monoclinic HfO2, O-site vacancy complexed with a Lu-on-Hf substitution, charge +1, on the O site with 3 Hf at 2.04 to 2.14 Å, atom: Hf with 6 O at 2.02 to 2.15 Å, 2.3 Å from the defect by r2SCAN → QTAIM atomic charge of Hf in the ground state 2.61 e, change in Hf Bader charge relative to the perfect crystal -0.05 e